DFT results

Calculations on InBPSb (space group Pmm2) with SCAN (remark: doubtful: it includes the strain energy of another functional's geometry) yield a formation energy of 0.14 eV per atom. With MACE-MPA-0 (machine-learned potential), we obtain for cubic ordered Ba0.5Sr0.5Zr0.5Ti0.5O3 (space group F-43m, cubic) a formation energy of -3.31 eV per atom.